HfTa3C4 (space group Pm-3m), N substituting for C (next to 2 Hf and 4 Ta), 1 in 16
functional: PBE
density of states within about 0.4 eV of the Fermi level: 0.317 states/eV per atom

ordered Sn<sub>0.5</sub>Ge<sub>0.5</sub>Se<sub>2</sub> (space group P-3m1), gallium substitutional on germanium (GaGe), substitution level 1/4
functional: PBE+D3(BJ)
remark: doubtful
density of states within about 0.4 eV of the Fermi level: 0.309 states/eV per atom

Hf<sub>2</sub>MoWO<sub>10</sub> (space group Cm), neutral hafnium monovacancy (VHf) (site 1 of 2), 28 atoms/cell
functional: PBE
remark: doubtful: the average over energy may be far from the value at the Fermi level itself, and can even change the other way
density of states within about 0.4 eV of the Fermi level: 0.050 states/eV per atom

V<sub>2</sub>Si<sub>3</sub>C<sub>5</sub> (space group P3m1)
functional: PBE
density of states within about 0.4 eV of the Fermi level: 0.392 states/eV per atom
spin polarisation near the Fermi level: 7.55 %
largest spin moment on one atom: 0.123 μB

B2 TiCo (space group Pm-3m)
functional: RPBE
remark: doubtful
density of states within about 0.4 eV of the Fermi level: 1.341 states/eV per atom

hexagonal CuS
functional: PBE
density of states within about 0.4 eV of the Fermi level: 0.330 states/eV per atom

Nb<sub>3</sub>Co<sub>8</sub> (space group C2/m)
functional: PBE
density of states within about 0.4 eV of the Fermi level: 1.168 states/eV per atom
spin polarisation near the Fermi level: -39.99 %
largest spin moment on one atom: 0.982 μB

CdSnAs<sub>2</sub> (space group R-3m), aluminum substitutional on cadmium (AlCd), substitution level 1/7
functional: r2SCAN
density of states within about 0.4 eV of the Fermi level: 0.451 states/eV per atom

MgW (space group Cmmm), -1% biaxial strain in the (010) plane
functional: PBE
density of states within about 0.4 eV of the Fermi level: 0.549 states/eV per atom

Ir, neutral interstitial carbon (C<sub>i</sub>), 27 atoms/cell
functional: LAK
remark: doubtful: the average over energy may be far from the value at the Fermi level itself, and can even change the other way
density of states within about 0.4 eV of the Fermi level: 0.837 states/eV per atom

NbWSe<sub>4</sub> (space group P-3m1)
functional: TPSS
density of states within about 0.4 eV of the Fermi level: 0.397 states/eV per atom

WTi<sub>3</sub>Si<sub>2</sub>Ge<sub>2</sub> (space group Pm), arsenic substitutional on silicon (AsSi) (next to 6 Si, 5 Ti and 1 W), substitution level 1/8
functional: PBEsol
density of states within about 0.4 eV of the Fermi level: 0.605 states/eV per atom

Rh2Co7Ag3 (space group P3m1), Al substituting for Co (site 7 of 7), 14.3% Al
functional: PBEsol
density of states within about 0.4 eV of the Fermi level: 0.956 states/eV per atom
spin polarisation near the Fermi level: -49.90 %
net spin moment of the cell: 11.12 μB
largest spin moment on one atom: 1.821 μB

Cu<sub>3</sub>Se<sub>2</sub> (space group P-42<sub>1</sub>m)
functional: revPBE
remark: doubtful: the average over energy may be far from the value at the Fermi level itself, and can even change the other way
density of states within about 0.4 eV of the Fermi level: 0.557 states/eV per atom

Ti<sub>2</sub>ZrNbGe<sub>2</sub>Si<sub>6</sub> (space group C222)
functional: PBEsol
density of states within about 0.4 eV of the Fermi level: 0.293 states/eV per atom
energy of mixing from TiNbGeSi3 and TiZrGeSi3 in the C222 structure: -3.283 meV/atom

Pb<sub>2</sub>Cd<sub>2</sub>Se<sub>3</sub>S (space group I4/mmm)
functional: PBE
density of states within about 0.4 eV of the Fermi level: 0.155 states/eV per atom